Computed values

HSE06 on r2SCAN geometries run on zinc sulfide (ZnS) in F-43m, #216, CTB on (111), rotation twin, 3% compression along the plane normal, enthalpy at that constant normal stress, repeat distance 36 Å (remark: not checked against measurements) finished: calculated reference band gap, defect-free bulk = 3.388 eV